triclinic C₃₆H₃₆N₂Si₂ in P1̄ by r²SCAN+rVV10 → electrons per atom (filled shells, N 2p) 3.7, band centre from the valence band top (filled shells, N 2p) -6.15 eV, electrons per atom (filled shells, H 1s) 0.6, band centre from the valence band top (filled shells, H 1s) -5.76 eV, electrons per atom (filled shells, Si 3p) 1.6, band centre from the valence band top (filled shells, Si 3p) -3.98 eV